{"compound": "Cu4GeMg2Zr", "space_group": "P4/mmm, no. 123", "method": "HSE", "average volume per atom [Å3/atom]": 15.7}
{"compound": "UPdCu4", "space_group": "F-43m", "method": "SevenNet-l3i5 (machine-learned potential)", "average volume per atom [Å3/atom]": 14.6}
{"compound": "Ta2WFe", "space_group": "P4/mmm", "system": "spins alternating (110) planes", "method": "BLYP+SOC", "density of states N(E) averaged over approximately EF ± 0.4 eV [states/eV per atom]": 0.764, "largest local magnetic moment (spin contribution) [μ_B]": 0.323, "magnitude of the largest atomic orbital magnetic moment [μ_B]": 0.027}
{"compound": "BaTa2S6", "space_group": "C2/m", "method": "HSE", "lattice parameter a [Å]": 11.85, "b-axis lattice constant [Å]": 4.715, "c [Å]": 9.402, "ρ_calc [g/cm^3]": 4.734, "average distance from each atom to its closest neighbor [Å]": 2.405, "conventional unit-cell parameter β [°]": 112.5}
{"compound": "NbO8SbSc2", "space_group": "Cmmm, no. 65", "method": "SevenNet-0 (machine-learned potential)", "G_Hill [GPa]": 79.67, "modulus of elasticity (Hill average) [GPa]": 207.1, "Poisson's ratio (Voigt–Reuss–Hill average)": 0.300, "vL (polycrystal) [km/s]": 7.580, "polycrystalline transverse sound velocity [km/s]": 4.052, "ΘD (elastic) [K]": 583.2}
{"compound": "Ag2BeSnTe4", "space_group": "C2, no. 5", "method": "r²SCAN", "ρ_calc [g/cm^3]": 5.847, "average distance from each atom to its closest neighbor [Å]": 2.584}
{"compound": "BaFe2O5Y", "space_group": "P4/mmm, no. 123", "method": "PBEsol+DMFT", "remark": "not the ground state", "largest local d moment surviving at long times in the paramagnet [μ_B]": 4.124, "instantaneous d-shell moment (maximum over sites) [μ_B]": 4.181}
{"compound": "AgIn4Ni7", "space_group": "Imm2, no. 44", "system": "under 5 GPa", "method": "MACE-MPA-0 (machine-learned potential)", "average volume per atom [Å3/atom]": 14.3}
{"compound": "HfZrSi2", "space_group": "P4/mmm", "system": "+3% uniaxial strain along [100], other dimensions held", "method": "SevenNet-l3i5 (machine-learned potential)", "strain energy per atom [meV atom⁻¹]": 9.541, "uniaxial stress (+ tensile, − compressive) [GPa]": 5.085}
{"compound": "CuOScSe", "space_group": "R-3m, no. 166", "method": "GGA-PBEsol", "ΔEf [eV per atom]": -1.86}
{"compound": "HfFeIr6", "space_group": "Fm-3m", "method": "r²SCAN", "remark": "not the ground state", "density of states N(E) averaged over approximately EF ± 0.2 eV [states/eV per atom]": 0.907, "spin polarization around the Fermi energy [%]": 31.46, "largest local magnetic moment (spin contribution) [μ_B]": 3.366}
{"compound": "Mo2NiW2", "space_group": "P1, no. 1", "system": "(001)-plane biaxial strain: -1.5%", "method": "EAM (force field)", "strain energy per atom [meV atom⁻¹]": 8.657, "mean in-plane stress (negative in compression) [GPa]": -6.051}
{"compound": "cotunnite (lead chloride)", "system": "+2.25% [010]/[100] shear strain", "method": "r²SCAN", "remark": "doubtful: the result may have an error that comes from the set-up or the analysis", "CBM effective mass [m_e]": 0.85}
{"compound": "ordered Cs1.5Na1.5P", "space_group": "P3m1, no. 156", "method": "HSE", "remark": "doubtful: two programs disagree under PBEsol", "c [Å]": 13.95}
{"compound": "ordered Sn0.5Ge0.5Se0.25Te0.75", "space_group": "Pm, no. 6", "method": "DFT-LDA", "remark": "doubtful", "CBM effective mass [m_e]": 0.18}
{"compound": "NbTlZn2", "space_group": "P4/mmm, no. 123", "method": "GGA-PBEsol", "ρ_calc [g/cm^3]": 10.57, "average distance from each atom to its closest neighbor [Å]": 2.864, "lattice parameter a [Å]": 4.098, "c [Å]": 4.003, "⟨dNN⟩ (Tl site, 12-fold coordination) [Å]": 2.876}
{"compound": "Al6ScY2Zn6", "space_group": "Fmmm, no. 69", "system": "-2.4% strain applied along the [001] axis", "method": "r²SCAN", "maximum distance from Y to its first-shell neighbors [Å]": 3.416, "average strain perpendicular to the loading direction [%]": 0.491}
{"compound": "antifluorite magnesium germanide", "system": "-1% strain applied along the [001] axis", "experiment": "unstrained Mg2Ge (Fm-3m): refractive index = 3.9 (at 550 nm, approximate value)", "method": "r²SCAN", "strong-absorption onset (α = 10 μm⁻¹) [eV]": 2.267, "reflectance (589 nm) [%]": 43.95, "index of refraction n for 589 nm light": 4.930, "589 nm extinction coefficient": 0.148, "index of refraction n for 193 nm light": 0.592, "193 nm extinction coefficient": 2.242}
{"compound": "UFe6Ge6", "space_group": "P6/mmm", "method": "HSE", "computed band gap [eV]": 0.00}
{"compound": "Co9Hf2Ta", "space_group": "R-3m, no. 166", "system": "(0001)-plane biaxial strain: +2.25%", "method": "rMS-RPBEl", "density of states N(E) averaged over approximately EF ± 0.4 eV [states/eV per atom]": 1.406}
{"compound": "As4Te3", "space_group": "R-3m, no. 166", "method": "r²SCAN", "ρ_calc [g/cm^3]": 6.092, "average distance from each atom to its closest neighbor [Å]": 2.779, "lattice parameter a [Å]": 3.995, "c [Å]": 40.38, "mean distance between the As site and its first-shell neighbors [Å]": 2.801}
{"compound": "ordered TaW0.5Mo0.5N2", "space_group": "P3m1, no. 156", "system": "under 8 GPa", "method": "DFT-LDA", "average volume per atom [Å3/atom]": 9.9}
{"compound": "Li2V2SeTe3", "space_group": "P3m1", "system": "at 4 GPa", "method": "CHGNet 0.3.0 (machine-learned potential)", "single-crystal elastic constant C44 [GPa]": 26.11, "Poisson's ratio (Voigt–Reuss–Hill average)": 0.305, "vL (polycrystal) [km/s]": 3.132, "polycrystalline transverse sound velocity [km/s]": 1.659, "ΘD (elastic) [K]": 204.4}
{"compound": "CH3F2NOS", "space_group": "P-1, no. 2", "method": "r2SCAN+D4", "average volume per atom [Å3/atom]": 11.2}